monoclinic Nb2TeS2 (Cm, No. 8) by LDA => electronic DOS in a window of about ±0.4 eV centered on the Fermi energy 0.387 states/eV per atom
orthorhombic NbWIr2 (Pmmm, No. 47), neutral missing W atom, cell size N_atoms = 32 by r2SCAN => electronic DOS in a window of about ±0.4 eV centered on the Fermi energy 0.719 states/eV per atom
trigonal Ru4Rh (P-3m1, No. 164), Au incorporated on the Ru sublattice (site 4 of 4), 4.17% Au substitution by r2SCAN => electronic DOS in a window of about ±0.4 eV centered on the Fermi energy 0.908 states/eV per atom
Mg5Sc3 (Cmmm), neutral Sc vacancy (14-fold site), 32-atom cell by v2-sregTM => electronic DOS in a window of about ±0.4 eV centered on the Fermi energy 0.881 states/eV per atom
TiP-type ZrP, Sb incorporated on the P sublattice (site 1 of 2), sublattice concentration 1/16 by TM => electronic DOS in a window of about ±0.4 eV centered on the Fermi energy 0.339 states/eV per atom
hcp Co (P63/mmc) by LDA => electronic DOS in a window of about ±0.4 eV centered on the Fermi energy 1.197 states/eV per atom, DOS spin polarization near EF -18.94 %, largest atomic spin magnetic moment 1.525 Bohr magnetons; vs expt.: ordered moment 1.72 μB (for Co, 0 K, neutron diffraction)
Ti3IrRh2 (P4/mmm), Mg substituting for Ti (next to 4 Ir, 4 Rh and 4 Ti), 1 in 12 by PBEsol => electronic DOS in a window of about ±0.4 eV centered on the Fermi energy 0.937 states/eV per atom
tetragonal Rh3Cu (I4/mmm, No. 139), neutral missing Rh atom (site 1 of 2), cell size N_atoms = 32 by vdW-DF3-opt1 => electronic DOS in a window of about ±0.4 eV centered on the Fermi energy 1.327 states/eV per atom
B2 PtAl by SOGGA => electronic DOS in a window of about ±0.4 eV centered on the Fermi energy 0.339 states/eV per atom, arithmetic mean of the Voigt and Reuss shear moduli 36.85 GPa, Hill Young's modulus EH 104.4 GPa, C11 216.7 GPa, C12 205.4 GPa, C44 97.54 GPa
Y4PtSe2S (P2/m), Hf substituting for Y (next to 2 Pt, 1 S and 3 Se), 1 in 16 by PBEsol => electronic DOS in a window of about ±0.4 eV centered on the Fermi energy 0.522 states/eV per atom
tetragonal MnNi6Ga (P4/mmm, No. 123), Fe incorporated on the Mn sublattice, sublattice concentration 1/4 by r2SCAN => electronic DOS in a window of about ±0.4 eV centered on the Fermi energy 0.602 states/eV per atom, DOS spin polarization near EF -34.94 %, net spin magnetic moment per cell 26.2 Bohr magnetons, largest atomic spin magnetic moment 3.629 Bohr magnetons
monoclinic Ta4Nb2C5 (C2/m, No. 12) by BEEF-vdW => electronic DOS in a window of about ±0.4 eV centered on the Fermi energy 0.351 states/eV per atom
Ta2W4CN5 (P3m1), Ti substituting for W (site 1 of 4), 6.25% Ti by HSE06 => electronic DOS in a window of about ±0.4 eV centered on the Fermi energy 0.269 states/eV per atom
LaIrSbO6 (P312), neutral F interstitial, 27-atom cell by PBEsol => electronic DOS in a window of about ±0.4 eV centered on the Fermi energy 0.420 states/eV per atom, DOS spin polarization near EF -37.86 %, net spin magnetic moment per cell 3.977 Bohr magnetons, largest atomic spin magnetic moment 0.649 Bohr magnetons
tetragonal HfZrPd12In2 (I4/mmm, No. 139) by PBEsol => electronic DOS in a window of about ±0.4 eV centered on the Fermi energy 0.458 states/eV per atom, arithmetic mean of the Voigt and Reuss shear moduli 73.93 GPa, Hill Young's modulus EH 195.6 GPa, highest phonon frequency at q = 0 for the cell used in the calculation 210.5 cm⁻¹, energy relative to the composition-weighted average of HfPd6In and ZrPd6In in their P4/mmm forms -0.168 meV per atom, Poisson's ratio (Voigt–Reuss–Hill average) 0.323
tetragonal AmOCl (P4/nmm, No. 129), Br incorporated on the Cl sublattice, sublattice concentration 1/8 by r2SCAN (remark: doubtful: the cell isn't fully relaxed) => electronic DOS in a window of about ±0.4 eV centered on the Fermi energy 0.760 states/eV per atom, DOS spin polarization near EF 100 %, net spin magnetic moment per cell 48 Bohr magnetons, largest atomic spin magnetic moment 5.448 Bohr magnetons